Simulation summary

rev-vdW-DF2//r2SCAN+rVV10 gives the reaction N-H* + Ru(EtCp)2 → N-Ru(EtCp)* + EtCpH (Ru(EtCp)2 = bis(ethylcyclopentadienyl)ruthenium) on AlN(0001) with a mixed 3:1 NH2:NH3 termination, one group on every top Al atom (1.00 nm² cell) (remark: r2SCAN+rVV10 missed its lab check on barriers; a lower path may exist; crowded by its periodic images; the polar slab has an unscreened field) a ΔE‡ (from the adsorbed state) of 3.50 eV.

HSE06-D3(BJ)//r2SCAN+rVV10 gives the reaction SiH2Cl2(g) → SiHCl2* + H* (dissociative adsorption) at the two atoms of one dimer (bare Si and bare Si) on clean Si(001)-2×1, strained by −1.5% in its plane (2.29 nm² cell) (remark: r2SCAN+rVV10 missed its lab check on barriers) a transition-state energy relative to the adsorbed state of 0.27 eV, an apparent barrier referenced to separated reactants of -0.36 eV, a reverse barrier of 2.13 eV and an overall energy barrier (largest rise from any state to a later one) of 0.27 eV.

rev-vdW-DF2//r2SCAN+rVV10 predicts that the reaction C5H14NSi* + NH3 → SiMe3(NMe2) + NH2* at a full inhibitor layer of (dimethylamino)trimethylsilane (bound by SiMe3(NMe2) → SiC5H14N* + ½ H2; 2.0 per nm²) on W (110), bare (1.48 nm² cell) (remark: r2SCAN+rVV10 missed its lab check on layers' densities and losses; includes a rearrangement of the surface) has a ΔE‡ (from the adsorbed state) of 1.10 eV.

rev-vdW-DF2//r2SCAN+rVV10 gives the reaction ZnEt2 → ZnEt* + Et* (ZnEt2 = diethylzinc) on clean TiN(100) (1.16 nm² cell) (remark: r2SCAN+rVV10 missed its lab check on barriers) a ΔE‡ (from the adsorbed state) of 1.19 eV and a transition-state energy referenced to the reactants at infinite separation of 0.28 eV.

rev-vdW-DF2//r2SCAN+rVV10 predicts that the reaction O-H* + MgCp2 → O-Mg(C5H5)* + CpH (first ligand exchange) on hydroxylated β-Ga2O3(010), with 5.8 terminal OH and 5.8 bridging OH per nm² (1.37 nm² cell) (remark: r2SCAN+rVV10 missed its lab check on barriers; a higher saddle may lie on the way) has a transition-state energy relative to the adsorbed state of 0.20 eV, an apparent barrier referenced to separated reactants of -1.22 eV, a reverse activation energy from the adsorbed products of 0.62 eV and a ΔE‡_overall, largest rise from any state to a subsequent one, desorption step included of 0.59 eV.

r2SCAN+rVV10 gives the reaction SiH2Cl* → SiHCl* + H* (decomposition of an adsorbed fragment; the group's H moves to a surface Si atom that is three or more bonds from its site, and its Si atom bonds to a surface Si atom that is two bonds from its site) at the two atoms of one dimer (Si-SiH2Cl and Si-Cl) on Si(001)-(2×1), otherwise clean, 1 subsurface C atom under the site (2.36 nm² cell) (remark: this method missed its lab check on barriers) an activation energy Ea of 0.99 eV.

r2SCAN+rVV10 predicts that the reaction Cl* + H* → HCl(g) (recombinative desorption) with one atom from each of two neighbouring top atoms that aren't dimerised (GeH-Cl and GeH-H) on otherwise H-covered Ge(001)-2×1 (2.56 nm² cell) (remark: this method missed its lab check on barriers; a lower path may exist) has an activation energy Ea of 1.94 eV and a reverse activation energy from the adsorbed products of 1.53 eV.

r2SCAN+rVV10 gives the reaction O-H* + O-Si(SiCl3)Cl2* → (O)2Si(SiCl3)Cl* + HCl (later ligand exchange; following O-H* + Si2Cl6 → O-Si(SiCl3)Cl2* + HCl; the grafted Si is bonded to one O and two OH of the surface; SiCl3 = trichlorosilyl) on hydroxylated α-Al2O3(0001) with 15.3 bridging OH/nm² (1.37 nm² cell) (remark: this method missed its lab check on barriers; a lower path may exist; other bonds change too; the products lie above the transition state; the saddle covers only part of the step) an activation energy Ea of 0.40 eV and a ΔE‡_overall, largest rise from any state to a subsequent one, desorption step included of 0.95 eV.